Simulation summary

MACE-MPA-0 (machine-learned potential) gives Hg2Sn2P3Sb [C2] a formation energy per atom of 0.1 eV atom⁻¹.
MS2 gives NbFePb2O6 [Fm-3m, #225] (remark: not the ground state; doubtful) a formation energy per atom of -1.8 eV atom⁻¹.
GAM gives SnAg5Ca5Li [Imm2, #44] (remark: doubtful: it includes the strain energy of another functional's geometry) a formation energy per atom of -0.1 eV atom⁻¹.
DFT-HSE06 gives GaIr4La2Si3 [P-4m2, #115] a formation energy per atom of -1.1 eV atom⁻¹.
DFT-PBEsol predicts that Na6Cs3SbAs2O12 [I222, #23] has a formation energy per atom of -1.7 eV atom⁻¹.
DFT-r2SCAN gives Ti3Ru [Immm] a formation energy per atom of -0.4 eV atom⁻¹.
DFT-PBEsol gives Nb4N3 [R-3m] a formation energy per atom of -1.1 eV atom⁻¹.
AM05 predicts that SnBa2TeS6 [Pmn21, #31] (remark: doubtful: it includes the strain energy of another functional's geometry) has a formation energy per atom of -0.9 eV atom⁻¹.
r2SCAN+rVV10+SOC gives CCl3F3Sn [C2/m, #12] a formation energy per atom of -1.4 eV atom⁻¹.
r2SCAN+D3(BJ) gives C14H20MnN2S10 [P-1, #2] a formation energy per atom of -0.1 eV atom⁻¹.
MACE-MPA-0 (machine-learned potential) predicts that Mg2Pb5Se2Te5 [R3m, #160] has a formation energy per atom of -0.6 eV atom⁻¹.
MACE-MPA-0 (machine-learned potential) gives Mn2YGeSi [I4mm, #107] a formation energy per atom of -0.6 eV atom⁻¹.
rev-vdW-DF2 gives Ti5Se6 [R-3m, #166] a formation energy per atom of -1.0 eV atom⁻¹.
mBEEF predicts that C12H8N2S4 [P-1, #2] (remark: doubtful: it includes the strain energy of another functional's geometry) has a formation energy per atom of 0.0 eV atom⁻¹.
TM predicts that Ag3Pt6Rh [P3m1, #156] (remark: doubtful: it includes the strain energy of another functional's geometry) has a formation energy per atom of 0.0 eV atom⁻¹.
optPBE-vdW predicts that Al4RhCo5WTi [Pmmm, #47] (remark: doubtful: it includes the strain energy of another functional's geometry) has a formation energy per atom of -0.4 eV atom⁻¹.
DFT-PBEsol gives Bi2In3Au2 [Fmm2, #42] a formation energy per atom of 0.0 eV atom⁻¹.
DFT-HSE06 gives GaMgPt4Y2 [P-3m1, #164] (remark: doubtful: it includes the strain energy of another functional's geometry) a formation energy per atom of -1.2 eV atom⁻¹.
r2SCAN+D3(BJ) predicts that C4H12P10S8 [P-1] has a formation energy per atom of 0.0 eV atom⁻¹.
DFT (LDA) gives Ni5Cu3In4 [P3m1] (remark: doubtful: it includes the strain energy of another functional's geometry) a formation energy per atom of 0.0 eV atom⁻¹.
PBEsol+D3(BJ) gives BiSF [P3m1] a formation energy per atom of -1.3 eV atom⁻¹.
PET-MAD-S 1.6 (machine-learned potential) predicts that ZnRbP [P-6m2, #187] has a formation energy per atom of -0.6 eV atom⁻¹.
DFT-HSE06 gives Gd2CuPtAl8Ge4 [C2/m] a formation energy per atom of -0.6 eV atom⁻¹.
DFT-PBEsol predicts that Pd6FeSb [P4/mmm, #123] has a formation energy per atom of -0.2 eV atom⁻¹.
DFT-PBEsol gives Sn4AlCu3La2 [P-4m2, #115] a formation energy per atom of -0.5 eV atom⁻¹.
DFT-PBEsol predicts that Re2IrNi3Ga2 [P-4m2] has a formation energy per atom of 0.0 eV atom⁻¹.
MS1 gives SnSiGe2 [Amm2] a formation energy per atom of 0.1 eV atom⁻¹.
MACE-MPA-0 (machine-learned potential) predicts that PbSc4Te3 [Pm-3m, #221] has a formation energy per atom of -1.0 eV atom⁻¹.
DFT-PBEsol gives Hf5Ta2 [C2/m, #12] a formation energy per atom of 0.1 eV atom⁻¹.
DFT-r2SCAN gives HgAg2SbTe4 [I-42m, #121] a formation energy per atom of -0.1 eV atom⁻¹.
DFT-HSE06 predicts that RuAsSe [P21, #4] has a formation energy per atom of -0.6 eV atom⁻¹.
RPA@r2SCAN predicts that FeCuS2 [P-4m2, #115] (remark: doubtful) has a formation energy per atom of -0.3 eV atom⁻¹. In experiments on FeCuS2 (tetragonal, I-42d), the formation enthalpy is -190.4 kJ/mol (298 K).